| compound | space group | case | theory | remark | result |
|---|---|---|---|---|---|
| MoZn3 | P4/mmm | - | vdW-DF3-opt2 | - | DOS near EF (about ±0.2 eV) 0.471 states/eV per atom; average band velocity magnitude at EF 5.210 10⁵ m/s |
| Nb3B2 | P4/mbm, No. 127 | constrained to the V3B2 lattice | HSE06 | - | DOS near EF (about ±0.2 eV) 0.194 states/eV per atom |
| BaRh2GeAs | I4mm, No. 107 | ε_biax = -1.5% in the (001) plane | vdW-DF2 | - | DOS near EF (about ±0.2 eV) 0.521 states/eV per atom; strain-induced change in total energy 3.632 meV per atom; mean biaxial stress (tension positive) -1.675 GPa |
| Ag2AlSn | P4/mmm, No. 123 | - | LDA | - | DOS near EF (about ±0.2 eV) 0.310 states/eV per atom; stiffness matrix element C11 132.4 GPa; stiffness matrix element C12 71.17 GPa; stiffness matrix element C13 75.22 GPa; stiffness matrix element C33 135.0 GPa; stiffness matrix element C44 -8.92 GPa |
| SrMgAu5 | I-4m2, No. 119 | - | r2SCAN | - | DOS near EF (about ±0.2 eV) 0.345 states/eV per atom |
| InNiSn | F-43m, No. 216 | - | LDA (VWN) | - | DOS near EF (about ±0.2 eV) 0.391 states/eV per atom; average band velocity magnitude at EF 8.838 10⁵ m/s |
| Mg2LaAg | F-43m, No. 216 | - | LDA | - | DOS near EF (about ±0.2 eV) 0.457 states/eV per atom; average band velocity magnitude at EF 3.584 10⁵ m/s; G_VRH 22.13 GPa; Young's modulus E in the Hill approximation 58.72 GPa; stiffness matrix element C11 77.96 GPa; stiffness matrix element C12 45.67 GPa |
| Fe9Ge | C2/m, No. 12 | under an applied pressure of 20 GPa | PBEsol | - | DOS near EF (about ±0.2 eV) 0.921 states/eV per atom; DOS spin polarization near EF 13.30 %; maximum site-projected spin moment 2.177 μB |
| In3NAs2 | P3m1, No. 156 | ε_biax = -1% in the (10-10) plane | HSE06 | - | DOS near EF (about ±0.2 eV) 0.074 states/eV per atom; strain-induced change in total energy 1.625 meV per atom; mean biaxial stress (tension positive) -1.129 GPa |
| TiIr6Rh | Fm-3m, No. 225 | - | PBEsol | doubtful | DOS near EF (about ±0.2 eV) 0.716 states/eV per atom |
| BaLa2Au | P4mm, No. 99 | - | r2SCAN | - | DOS near EF (about ±0.2 eV) 1.306 states/eV per atom; average band velocity magnitude at EF 2.677 10⁵ m/s; free-carrier plasma energy averaged over all directions 3.266 eV; unscreened plasma energy in the basal plane 3.380 eV; intraband plasma frequency ωp (E ∥ c) 3.024 eV; directionally averaged resistivity–mean free path product 16.65 10⁻¹⁶ Ω m² |
| WC2 | R-3m, No. 166 | constrained to the WB2 lattice | r²SCAN+SOC | - | DOS near EF (about ±0.2 eV) 0.384 states/eV per atom |
| AlB2-type ScZn2 | - | ε_biax = -3% in the (0001) plane | r2SCAN | - | DOS near EF (about ±0.2 eV) 0.547 states/eV per atom; average band velocity magnitude at EF 5.437 10⁵ m/s; strain-induced change in total energy 21.64 meV per atom; mean biaxial stress (tension positive) -7.161 GPa |
| AuAg5 | P-62m | - | SCAN | - | DOS near EF (about ±0.2 eV) 0.280 states/eV per atom |
| ScTaB4 | P6/mmm | - | HSE06 | - | DOS near EF (about ±0.2 eV) 0.119 states/eV per atom |
| AgCuSb | F-43m, No. 216 | ε_biax = -1.5% in the (001) plane | LDA | - | DOS near EF (about ±0.2 eV) 0.340 states/eV per atom; average band velocity magnitude at EF 9.811 10⁵ m/s |
| Pt2Pd3 | I4/mmm | +1.5% biaxial strain in the (110) plane, other dimensions held | PBEsol | - | DOS near EF (about ±0.2 eV) 1.984 states/eV per atom; strain-induced change in total energy 10.02 meV per atom; mean biaxial stress (tension positive) 6.824 GPa |
| TaW3CN3 | Pmm2, No. 25 | constrained to the VW3CN3 lattice | r²SCAN+SOC | - | DOS near EF (about ±0.2 eV) 0.330 states/eV per atom |
| CaCo2Si2 | I4/mmm, No. 139 | ε_biax = -2.4% in the (001) plane | BEEF-vdW | - | DOS near EF (about ±0.2 eV) 0.418 states/eV per atom; strain-induced change in total energy 14.04 meV per atom; mean biaxial stress (tension positive) -6.200 GPa |
| HfTi2Re | Immm | - | AM05 | - | DOS near EF (about ±0.2 eV) 1.038 states/eV per atom; average band velocity magnitude at EF 2.775 10⁵ m/s |
| VPd2Au | P4/mmm, No. 123 | -0.75% [100] uniaxial strain | TM | - | DOS near EF (about ±0.2 eV) 0.860 states/eV per atom; average band velocity magnitude at EF 4.192 10⁵ m/s; strain-induced change in total energy 0.820 meV per atom; applied uniaxial stress (σ > 0 for tension) -2.094 GPa |
| BaLaSi2Ge2 | P-3m1 | on the lattice of BaLaAl2Ge2 | SCAN+rVV10 | - | DOS near EF (about ±0.2 eV) 0.504 states/eV per atom |
| Sc3Pt2Al | Immm | -2% biaxial strain in the (001) plane | r²SCAN+SOC | - | DOS near EF (about ±0.2 eV) 0.541 states/eV per atom; strain-induced change in total energy 8.013 meV per atom; mean biaxial stress (tension positive) -3.549 GPa |
| TaW | Cmmm | - | LDA | - | DOS near EF (about ±0.2 eV) 0.671 states/eV per atom; average band velocity magnitude at EF 7.088 10⁵ m/s |